Computed values

Crystal	Space group	Case	Theory	Remark	Result
indium gallium zinc oxide	R3m	Hf-on-Ga substitution (Hf_Ga)	HSE	-	r_min(Hf–O), charge state q = +1 1.97 angstrom; Hf displacement from the ideal lattice site, charge state +1 0.02 angstrom
hydroxyl-covered monoclinic HfO2(-111) with OH densities of 2.3 nm⁻² (terminal) and 2.3 nm⁻² (bridging)	-	Cl atom (bonded to Hf; one of 2 alike) of intact adsorbed HfCl4, coverage 0.76 per nm²	HSE06 ΔSCF on r2SCAN+rVV10 geometries	not checked against measurements; partly dissociated, with a bond stretched by over 18%; at best metastable, as a reacted form is lower; a bond of the surface opens	ΔBE(Cl 2p3/2) vs. Cl bonded to Hf in HfCl4(g) -2.95 eV
a free-standing (001) film of 8 cation layers cut from polar orthorhombic (Pca21) Hf0.5Zr0.5O2	-	polar axis c, Hf and Zr in alternate planes, with 2 × (O replaced by 2 F) on each face per 26 Å² cell, faces named by its polarization as cut	r2SCAN+rVV10	not checked against measurements; the film left that phase as it relaxed, and what it became depends on the search	mean M–(μ_2-F) bond distance on the face with negative bound charge 2.11 angstrom; mean QTAIM charge of F coordinated by 2 cations at the negative-polarization surface -0.74 e; mean M–(μ_3-O) bond distance on the face with negative bound charge 2.07 angstrom; mean QTAIM charge of O coordinated by 3 cations at the negative-polarization surface -1.29 e
gas-phase dissociative electron attachment e⁻ + SiMeEt → SiEt + CH3⁻	-	-	B2GP-PLYP-D3(BJ)//ωB97X-D3(BJ)	not checked against measurements	thermochemical reaction threshold ΔE(0 K) 3.12 eV
AuPb2	I4/mcm	r2SCAN structure	r2SCAN + SOC + Boltzmann transport with a constant relaxation time	the same calculation in r2SCAN missed its lab check on Hall coefficients for a constant mean free path	ordinary RH at 295 K (H ∥ a, low-field limit, negative if electron-like) -1.68 ×10⁻¹⁰ m³/C; ordinary Hall coefficient R0 in the low-field limit (T = 295 K, H ∥ c, negative for electrons) 1.01 ×10⁻¹⁰ m³/C; ordinary Hall effect (OHE) coefficient averaged over orientations at 295 K (weak field, negative for electrons) -0.786 ×10⁻¹⁰ m³/C
Si(100)-(2×1) with the dangling bond of every dimer atom saturated by one F	-	Cl atom (bonded to Si of the surface) of reacted HfCl4 (split into Cl3FHf (with F from the slab, on F) and Cl (on Si)), coverage 0.85 per nm²	HSE06 ΔSCF on r2SCAN+rVV10 geometries	not checked against measurements; other products may be lower	ΔBE(Cl 2p3/2) vs. Cl bonded to Hf in HfCl4(g) -1.08 eV
F-covered Ru(0001) at a coverage of 23.8 F atoms/nm², starting from the clean surface	-	removal of one surface atom as RuF2(g), 0.76 nm² cell	rev-vdW-DF2//r2SCAN+rVV10	not checked against measurements; a rebuilt layer, which a real surface needn't reach; an upper bound	removal energy at the easiest site found, with any ligands taken from the surface 3.84 eV
process Al(acac)I_ad → AlI_ad + acac_ad on CoAl(110) (mixed Al/Co termination)	-	acac: acetylacetonate	harmonic transition-state theory on r2SCAN+rVV10//rev-vdW-DF2	the same calculation in rev-vdW-DF2 missed its lab check on barriers; the saddle has no imaginary mode on a rigid slab; DFT didn't follow the whole path; the slab's lower magnetic state isn't used	log10(k_rev/s⁻¹) at 300 °C, per site at unit coverages 9.0
P21/c monoclinic phase of Hf0.5Zr0.5O2 with Mg dopants at 6.25% of cation sites and charge-neutralizing O vacancies at 3.12% of sites	-	stress-free, one quasi-random Hf15Zr15Mg2O62 cell	r2SCAN+rVV10	-	lattice parameter β of the monoclinic cell 99.2 deg; cell volume normalized per cation site 34.54 Å3
Σ7 (21-30)[0001] symmetric tilt grain boundary in hcp Ti	-	-	r2SCAN + Landauer transport	this method missed its lab check; a lower structure may exist; may depend on the cell's size	specific resistance 3.39 fΩ m²; 1 − T̄ (T̄ = mean electron transmission probability) 67.2 %; Landauer conductance per unit area 0.1985 ×10¹⁵ S/m²
sub-stoichiometric tetragonal Hf0.5Zr0.5O2 (P42/nmc) with 1.56% uncompensated vacancies on O sites	-	clamped to the polar phase's (001) plane at -2% biaxial strain, in its own lowest orientation, one quasi-random Hf16Zr16O63 cell	r2SCAN+rVV10	-	cell volume normalized per cation site 33.04 Å3; average biaxial film stress σf (compressive negative) -2.4 GPa
gas-phase dissociative ionization e⁻ + SiH3(iPr-amd) → SiH2(iPr-amd)⁺ + H + 2 e⁻	-	iPr-amd: N,N'-diisopropylacetamidinato	r2SCAN-D4//ωB97X-D3(BJ)	not checked against measurements	thermochemical reaction threshold ΔE(0 K) 7.88 eV
reaction of MoI* with H* forming Mo* and HI* on Mo(321)	-	-	rev-vdW-DF2	this method puts whole depositions too far uphill	ΔE of reaction with adsorbates at infinite separation 2.55 eV
Si-Si bond cleavage in Si(SiH3)2(OH)-SiH3 (a cluster model of silicon) by H3PO4 in aqueous solution	-	3 further explicit waters, etchant at 1 mol/L, direct path with no adduct	LC-ωPBE-D3(BJ)/SMD//B3LYP-D4	this method missed its lab check; the change with temperature is unreliable	log10 of the per-bond transition state theory rate in s⁻¹ at 80 °C in 1 M etchant -8.9; log10 of the per-bond transition state theory rate in s⁻¹ at 160 °C in 1 M etchant -7.0
NbPRh	Pnma	r2SCAN structure, axes b < a < c	r2SCAN + Boltzmann transport with a constant relaxation time	this method missed its lab check on Hall coefficients for a constant mean free path; a component's sign depends on the scattering that is assumed	ordinary RH at 295 K (H ∥ a, low-field limit, negative if electron-like) -0.006 ×10⁻¹⁰ m³/C; low-field Hall coefficient R0 for H ∥ b at T = 295 K -3.89 ×10⁻¹⁰ m³/C; ordinary Hall coefficient R0 in the low-field limit (T = 295 K, H ∥ c, negative for electrons) 0.600 ×10⁻¹⁰ m³/C; ordinary Hall effect (OHE) coefficient averaged over orientations at 295 K (weak field, negative for electrons) -1.10 ×10⁻¹⁰ m³/C
lone W ad-atom directly on TaC(100), with no layer in between	-	unreacted with the surface	GGA-PBEsol	the same calculation in r2SCAN+rVV10 missed its lab check	binding energy relative to the free atom (positive = bound) 5.14 eV
O vacancy in amorphous In–Ga–Zn–O with a cation ratio In:Ga:Zn of 2:1:1	-	mean over O sites bonded to 1 In + 3 Zn	r²SCAN	a learned potential made the glass; not checked against measurements	E − ⟨E⟩ over O sites at q = +2 0.06 eV
amorphous Ga2O3	-	O atom (bonded to 3 Ga at 1.90 to 1.93 Å) (the lower in coupling of 2 such), defect-free, quenched sample 2	r²SCAN	such values missed their lab check; a learned potential made the glass	oxygen-17 quadrupolar coupling C_Q 5.79 MHz; quadrupolar asymmetry parameter ηQ 0.48
pristine rutile TiO2(110)	-	reaction Ti(CF3COO)3* + CF3COOH(g) → Ti(CF3COO)4* + H* (on O) at a top Ti atom (originally bonded to 5 O), 1.15 nm² cell	HSE06-D3(BJ)//r2SCAN+rVV10	not checked against measurements; a state may be metastable; crowded by its periodic images; sensitive to the slab's thickness	reaction energy ΔE for taking up the ligand -0.90 eV
In2O3 with an amorphous structure	-	O atom (neighbours In at 2.08 Å (which has 5 O), In at 2.14 Å (6 O), In at 2.18 Å (6 O), In at 2.41 Å (6 O)), defect-free, quenched sample 1	r2SCAN ΔSCF	not checked against measurements; a learned potential made the glass	core-electron binding energy shift ΔCEBE of O 1s from the O mean in the defect-free film 0.77 eV
a-In–Ga–Zn–O with cation ratio In:Ga:Zn = 2:1:3	-	Zn atom (bonded to 4 O at 1.92 to 1.98 Å), defect-free, quenched sample 1	HSE06 on r2SCAN geometries	such values missed their lab check; a learned potential made the glass	⁶⁷Zn quadrupole coupling C_Q (eQV_zz/h) 11.8 MHz
process TiF3(NH3)(g) + e⁻ → TiF2(NH3)(g) + F⁺(g) + 2e⁻	-	-	CCSD(T)//ωB97X-D3(BJ)	not checked against measurements	thermochemical reaction threshold ΔE(0 K) 23.60 eV
F on O's site in amorphous In-Ga-Zn oxide (In:Ga:Zn = 1:1:2)	-	at an O site originally bonded to Ga at 1.84 Å, Ga at 1.88 Å, Zn at 1.97 Å	HSE	a learned potential made the glass; not checked against measurements; one site in one model; includes a lasting rearrangement of the glass	(−/+) transition level below the conduction band -0.84 eV
loss of H⁻ from WH2Cl2 on gas-phase electron attachment to leave neutral WHCl2	-	-	ωB97M-V//ωB97X-D3(BJ)	not checked against measurements	thermochemical reaction threshold ΔE(0 K) 2.16 eV